| Formula | Symmetry | System | Method | Result | observed |
|---|---|---|---|---|---|
| zinc-blende BeS | F-43m, no. 216 | - | PBEsol | theoretical bandgap energy 2.9 eV | band gap = 5.5 eV |
| KSbS2 | C2/c, no. 15 | +3.38% [001]/[010] shear strain | BLYP | hole conductivity effective mass (directional harmonic mean) 0.978 m₀ | - |